Formula, Case, Theory, Ir-C distance in the transition state (breaking bond) [Å], Magnitude of the transition state's imaginary frequency (rigid slab) [cm-1], Net Bader charge on the adsorbate in the transition state [e], Zero-point correction to the forward barrier [eV]
reaction Ir(CH2CHCHCH2)(Cp)* → Ir(CH2CHCHCH2)* + (Cp)* on Ir(211) precovered with 7.7 NH per nm², 1.82 nm² of surface per periodic cell, rev-vdW-DF2, 2.38, 13, -0.53, -0.10